First-principles data

Ga4Zn3Ba (space group P4/mmm), neutral barium vacancy, 32-atom supercell, elemental reference states by DFT-HSE06 (remark: doubtful: it includes the strain energy of another functional's geometry) → energy of formation 3.29 eV
ordered In0.25Al0.75P0.25As0.75 (space group Pmm2), zinc substitutional on aluminum (site 3 of 3), 1 of 12 replaced by DFT (LDA) → energy of substitution 1.27 eV
ordered SnS1.6Se0.4 (space group C2/m), freestanding sheet, 1-layer-thick film by r²SCAN+D3(BJ) → EA 5.17 eV
InV4C2Sb (space group P-6m2) by DFT (LDA) → D(E) averaged from about 0.4 eV below to about 0.4 eV above EF 0.798 states/eV per atom
GaRh2CaGe (space group P4/nmm), (100) surface plane, slab thickness = 6.2 Å by DFT-PBEsol → surface energy γ 1.39 J m⁻²
Sc5Si3 (space group I4/mcm) by MACE-MPA-0 (machine-learned potential) → cell volume per atom 19.2 Å^3/atom
Cr3C (space group Pnma), (010) surface, 13.2 Å film by HSE12s → work function 4.44 eV
CrAgO3F (space group C2/m) by r²SCAN+D3(BJ) (remark: doubtful) → me* 2.68 m_0
ZnPVO5 (space group C2/c), neutral phosphorus-on-vanadium antisite, 32 atoms/cell by DFT-HSE06 (remark: doubtful: the cell's symmetry or starting geometry may have kept it from a lower structure) → mean outward relaxation of the nearest neighbours around the defect 0.041 angstrom, displacement d_max of the most displaced host atom 0.367 angstrom
PtLaSi2 (space group Cmcm) by DFT-r2SCAN → ΔHf -1.11 eV atom⁻¹
WV3 (space group Cmcm), (001) surface plane, slab thickness = 6.4 Å by DFT-r2SCAN → D(E) averaged from about 0.2 eV below to about 0.2 eV above EF 1.428 states/eV per atom
Pt3Mg5 (space group I4/mcm) by r²SCAN+SOC (remark: doubtful: it includes the strain energy of another functional's geometry) → ΔHf -0.70 eV atom⁻¹
MoYN3 (space group P21/m) by DFT-PBEsol → me* 0.79 m_0
Ir3Sc4 (space group R-3m), (0001) surface plane, slab thickness = 21.9 Å by DFT-HSE06 → calculated band gap 0.00 eV
RhTeBr, O substituting for Br in a sheet, 1 in 12 by DFT-r2SCAN → calculated max. energy gap near EF 0.728 eV, calculated energy of the lowest unoccupied state relative to the highest occupied state 0.728 eV
ordered Cd0.8Zn0.2Te (space group Cm), (010) surface plane, slab thickness = 9.0 Å by DFT-r2SCAN → ionization energy 5.54 eV
Ga2AuSc3 (space group P4/mmm), (110) surface plane, slab thickness = 4.8 Å by DFT-PBEsol → surface energy γ 1.35 J m⁻²
RhLa4 (space group I41/amd), calcium substitutional on lanthanum, 1 of 24 replaced by r²SCAN+SOC → D(E) averaged from about 0.4 eV below to about 0.4 eV above EF 1.149 states/eV per atom
UAu2 (space group P6/mmm), (10-10) surface, 4.1 Å film by DFT-PBEsol (remark: not the ground state) → calculated band gap 0.00 eV
CrLaP2O8 (space group P-3), silicon substitutional on phosphorus, 1 of 6 replaced by r²SCAN+rVV10 → energy of substitution 0.75 eV
V8Co (space group I4/mmm) by DFT-r2SCAN → D(E) averaged from about 0.4 eV below to about 0.4 eV above EF 1.153 states/eV per atom
Mg3ZnAl3Ge2 (space group P31m), neutral Mg interstitial, 27-atom cell, from the pure elements by r²SCAN+SOC (remark: doubtful: it includes the strain energy of another functional's geometry) → energy of formation 3.12 eV
Rb2PdN2O4Cl2 (space group Cmce), (100) surface, 7.6 Å film by PET-OMat-S (machine-learned potential) → surface energy γ 0.10 J m⁻²
PtZr2HfSe8 (space group P2/m), arsenic substitutional on selenium (next to 2 Pt and 1 Zr), 1 of 16 replaced by r²SCAN+D3(BJ) → a 6.147 angstrom, b lattice parameter 3.769 angstrom, unit-cell edge length c 12.39 angstrom, average nearest-neighbor distance at the 3-coordinate dopant site 2.593 angstrom, per-atom volume change ΔV/V0 -0.908 %